Formula, Symmetry, Functional, Remark, ΔH_mix relative to Mn2FeB2 (P4/mbm) and W2FeB2 (P4/mbm) [meV per atom]
Fe2W3MnB4, Amm2, TM, doubtful: it includes the strain energy of another functional's geometry, 8.120